Q: What does HSE06 (partly with r2SCAN force constants) + T-matrix and Boltzmann transport give for Ge_C in 4H-silicon carbide (P6₃mc, No. 186) (4H structure, defect on C_h with net charge +2 and 2 unpaired electrons, carrier scattering not included, 1e20 defects per cm³) (remark: the same calculation in r2SCAN missed its lab check on dopants that give free carriers; the defect's scattering is probably a little low; leaves out scattering by the defect's spin or reorientation; rough, as its electronic state depends on the k-points; the force constants are rough)?
A: The lattice thermal conductivity at 300 K (perpendicular to c) is 80.6 W/(m K) and the lattice thermal conductivity at 300 K (along c) is 67.5 W/(m K).